RPBE + dilute-defect thermodynamics run on LaAl2 (space group No. 227), 0.2 at.% La-rich (remark: the same calculation in r2SCAN missed its lab check on diffusion in compounds) finished: effective activation energy at 300 °C of diffusion by the Al vacancy, formation plus migration = 1.50 eV, effective activation energy at 300 °C of diffusion by the La vacancy, formation plus migration = 2.99 eV, effective activation energy at 300 °C of diffusion by the Al antisite-vacancy pair, formation plus migration = 7.09 eV, effective activation energy at 300 °C of diffusion by the La antisite-vacancy pair, formation plus migration = 1.49 eV, effective activation energy at 300 °C of diffusion by the divacancy, formation plus migration = 3.68 eV, effective activation energy at 300 °C of diffusion by the Al interstitial, formation plus migration = 3.55 eV
optB88-vdW//rev-vdW-DF2 run on CCCCC/Mo(321) adsorption system (remark: the same calculation in rev-vdW-DF2 missed its lab check) finished: formation energy (against CH4(g) and H2(g)) = 5.63 eV